With PBE, we obtain for YbCrMnBi₂ (#156) (remark: 4f levels left out) a theoretical VBM–CBM gap of 0.00 eV.